Computed values

ZrHf2S2Se4 (P3m1) | PET-OMat-S+D3(BJ) (machine-learned potential) | elastic constant C44 16.29 GPa | Poisson's ratio (Hill average) 0.220
KLiCdO$_{2}$ (No. 156) | DFT (r2SCAN) | highest zone-centre vibration of the computed cell 512.0 cm⁻¹